Calculated properties

Within r2SCAN with spin–orbit coupling, SrRh2F11 [I4/mcm] is found to have a Rh orbital magnetic moment (spin quantization axis along [110]) of 0.126 μB and an orbital contribution to the Rh magnetic moment with spins oriented along the c axis of 0.131 μB.

intermetallic YZrRuIr [P4mm] was studied in r²SCAN, where its V$_{zz}$(Ru) equals 2.76 ×10²¹ V/m², its Ru-site field-gradient asymmetry parameter equals 0.00, its Ru quadrupolar coupling magnitude equals 30.7 MHz and its highest zero-field quadrupole resonance frequency of the Ru nuclei equals 9.20 MHz.

C$_{13}$H$_{17}$BrN$_{2}$O [P2$_{1}$] was studied in r2SCAN+rVV10, where its formation energy equals -0.2 eV per atom.

Na$_{2}$BiAsSe$_{4}$ [P2/m] was studied in r2SCAN+rVV10, where its As quadrupolar coupling magnitude equals 8.12 MHz and its highest zero-field quadrupole resonance frequency of the As nuclei equals 4.06 MHz.

Within r²SCAN, Ba2Rh2Sn3 [C2/m] is found to have a real part ε$_{1}$ of the complex permittivity for 633 nm light of 2.5 and an Im(ε) at 633 nm of 15.

MgAl2(AsO4)2(OH)2·8H2O [P-1] was studied in r²SCAN, where its Pugh's ratio B/G equals 1.76, its speed of longitudinal sound waves equals 6.28 km s⁻¹, its shear-wave speed c$_{s}$ equals 3.57 km s⁻¹, its mean acoustic wave velocity equals 3.97 km s⁻¹, its Debye characteristic temperature equals 579 K and its κ$_{L}$,min equals 1.8 W m⁻¹ K⁻¹.

Within r2SCAN+U+rVV10 shifted to the HSE06 gap, potassium silver cobalt chloride (KAgCoCl$_{5}$) [C2/c] is found to have a static index of refraction (electronic only) of 2.45, a high-frequency relative permittivity of 5.99, a refractive index at a wavelength of 589 nm of 1.73, a birefringence Δn at long wavelengths of 1.384, a birefringence at a wavelength of 589 nm of 0.701 and an optical absorption edge at 1 μm⁻¹ (direct transitions only) of 1.24 eV.

Within r²SCAN, intermetallic Ag$_{2}$AlSn [P4/mmm] is found to have an avg. Bader vol. (Ag) of 20.8 Å³, an avg. Bader vol. (Al) of 11.3 Å³ and an avg. Bader vol. (Sn) of 24.0 Å³.